hexagonal ScAu$_{2}$Ga [P6$_{3}$/mmc] was studied in r2SCAN meta-GGA, where its electrons per atom (filled shells, Sc 3d) equals 1.8, its band centre from the Fermi level (filled shells, Sc 3d) equals -2.64 eV, its electrons per atom (filled shells, Au 5d) equals 9.6, its band centre from the Fermi level (filled shells, Au 5d) equals -5.51 eV, its electrons per atom (filled shells, Ga 4s) equals 1.4 and its band centre from the Fermi level (filled shells, Ga 4s) equals -7.04 eV.
Within r2SCAN meta-GGA, Ca4Rh [Pm-3m] is found to have a colour CIELAB (L*) of 81, a colour CIELAB (a*) of -6, a colour CIELAB (b*) of 11 and a colour CIELAB (C*) of 13.
Within r2SCAN meta-GGA, TiPd [P4/mmm] is found to have a mean spins with what they induce (Ti) of 0.81 μB.
Within r2SCAN with spin–orbit coupling, monoclinic LaTaO$_{4}$ [P2$_{1}$/c] is found to have a r2SCAN gap with the coupling of 3.26 eV.
Within r2SCAN meta-GGA, orthorhombic Mg$_{4}$NiBi [Immm] is found to have an interband ε2 (0.5 eV) of 34, an interband ε2 (0.75 eV) of 37, an interband ε2 (1 eV) of 36, an interband ε2 (1.25 eV) of 30, an interband ε2 (1.5 eV) of 31 and an interband ε2 (2 eV) of 26.
CsPbInF6 [Imma] was studied in r2SCAN meta-GGA, where its volume equals 19.6 Å³ per atom.
rhombohedral Bi$_{2}$Se$_{2}$S [R3m] was studied in r2SCAN+rVV10, where its bulk over shear modulus equals 1.67, its longitudinal sound speed equals 2.93 km/s, its transverse sound speed equals 1.69 km/s, its mean sound speed equals 1.88 km/s, its Debye temperature equals 184 K and its minimum lattice thermal conductivity equals 0.38 W/(m K).
Within r2SCAN meta-GGA, rhombohedral Li$_{4}$U$_{3}$NpS$_{8}$ [R$\bar{3}$m] is found to have an electrons per atom (filled shells, U 6d) of 2.2, an electrons per atom (filled shells, U 5f) of 3.0, a band centre from the Fermi level (filled shells, U 5f) of -0.92 eV, an electrons per atom (filled shells, Np 6d) of 2.1, an electrons per atom (filled shells, Np 5f) of 4.1 and a band centre from the Fermi level (filled shells, Np 5f) of -1.46 eV.
Within HSE06 hybrid DFT, tetragonal CuSnSeF [P4/nmm] is found to have a computed least direct gap of 1.99 eV, a computed band gap with spin-orbit coupling of 1.23 eV and a computed least direct gap with spin-orbit coupling of 1.90 eV.
Within r2SCAN meta-GGA, monoclinic MgPt$_{3}$In$_{2}$ [P2/m] is found to have an interband ε2 (3 eV) of 11 and an interband ε2 (5 eV) of 7.3.
monoclinic CuZnV$_{2}$O$_{7}$ [C2] was studied in r2SCAN meta-GGA, where its elastic constant (C44) equals 52.6 GPa, its elastic constant (C55) equals 36.8 GPa, its elastic constant (C66) equals 21.5 GPa, its elastic constant (C15) equals -4.9 GPa, its elastic constant (C25) equals -9.4 GPa and its elastic constant (C35) equals -31.4 GPa.
Within r2SCAN meta-GGA, orthorhombic Cs$_{2}$KF$_{3}$ [Immm] is found to have an electron mass (along a) of 0.44 m_e, an electron mass (along b) of 0.47 m_e and an electron mass (along c) of 0.48 m_e.
tetragonal ordered Mg$_{0.75}$Zn$_{0.25}$O [P4/mmm] was studied in r2SCAN meta-GGA, where its shear modulus equals 118 GPa, its Young's modulus equals 288 GPa, its Poisson ratio equals 0.22, its density equals 4.46 g/cm³, its hydrostatic bulk modulus equals 173 GPa and its universal anisotropy index equals 0.20.
Within r2SCAN+rVV10, Y3Sb2S [Immm] is found to have a states at Fermi level with spin-orbit coupling of 0.29 per eV per atom.
Within r2SCAN+rVV10 shifted to the HSE06 gap, monoclinic Cs$_{3}$La$_{2}$NpSe$_{6}$ [C2/m] is found to have a refractive index at 589 nm (nearly perpendicular to the ab plane) of 2.27, a refractive index at 589 nm (at 30° from b) of 2.43 and a refractive index at 589 nm (at 30° from a) of 2.56.
AgP4N7 [Pmn21] was studied in r2SCAN with spin–orbit coupling, where its valence spin splitting equals 0.00 meV and its conduction spin splitting equals 0.00 meV.